Simulation summary

NaGeP (P6₃mc, No. 186) | HISS | calculated minimum direct energy gap 2.269 eV | harmonic mean of the directional hole effective masses 0.437 m_0